compound; space group; case; method; ionization potential [eV]
MgY2CoO6; R-3; (11-20) surface, 10.8 Å film; r2SCAN+rVV10; 6.04
ScGaN2; Cm; (010) surface, 8.4 Å film; PBEsol; 4.20